According to DFT-PBEsol, Ti2CrPt (Fm-3m, No. 225) has a volume of 14.2 Å³/atom.

At the DFT (r2SCAN) level, Au3IrOF4 (P-1, No. 2) shows a volume of 15.5 Å³/atom.

At the DFT (r2SCAN) level, Y2PtO5 (Pnma, No. 62) shows a volume of 13.7 Å³/atom.

According to DFT (r2SCAN), W6Ge (C2/m, No. 12) has a volume of 16.6 Å³/atom.